1. Ga3Al3P2Sb4 (space group P3m1), -0.75% [11-20] uniaxial strain: DFT-LDA strain energy 0.350 meV per atom, axial stress under uniaxial loading (tensile positive) -0.624 GPa
2. WSe3 (space group Im-3), -3% biaxial strain in the (001) plane: DFT (PBEsol) strain energy 28.91 meV per atom, average in-plane stress (σxx + σyy)/2 (tensile > 0) -7.694 GPa